| crystal | symmetry | method | formation energy per atom [eV/atom] |
|---|---|---|---|
| copper disulphide | Pnma | r2SCAN+rVV10 | -0.18 |